| Formula | Symmetry | Functional | Calculated E_g^dir [eV] |
|---|---|---|---|
| Pt2HfS6 | P3m1 | r²SCAN+rVV10 | 1.42 |